{"compound": "KCuZrSe3", "space_group": "Cmcm", "method": "r²SCAN+rVV10", "theoretical Kane energy at the minimum direct band gap [eV]": 0.20}
{"compound": "Ba2CaB2O6", "space_group": "C2/m", "method": "r2SCAN", "theoretical density [g/cm³]": 4.72, "energy relative to the most stable decomposition products [meV/atom]": -35, "atomisation energy per atom [eV per atom]": 6.34}
{"compound": "samarium silver tin sulfide Sm3AgSnS7", "space_group": "P6_3", "method": "r²SCAN, of the electrons alone, at long wavelengths", "refractive index": 2.670, "optical birefringence": 0.006}
{"compound": "MgIrH3", "space_group": "P-3m1", "method": "r2SCAN", "net magnetic moment μ [μ_B/atom]": 0.00}
{"compound": "Li2CeI6", "space_group": "P-31m", "method": "r²SCAN+rVV10", "theoretical density [g/cm³]": 4.70, "energy relative to the most stable decomposition products [meV/atom]": 16, "atomisation energy per atom [eV per atom]": 3.14}
{"compound": "BaCN2", "space_group": "I4/mcm", "method": "HSE06", "ΔHf [eV per atom]": -0.80, "measured": "BaCN2 (phase not stated): formation enthalpy = -266.9 kJ/mol"}
{"compound": "BaMgSnS4", "space_group": "I222", "method": "r²SCAN+rVV10", "mean atomic volume [Å3/atom]": 27.3}
{"compound": "silver lead bismuth fluoride AgPbBiF8", "space_group": "I-4", "method": "r2SCAN", "net magnetic moment μ [μ_B/atom]": 0.00}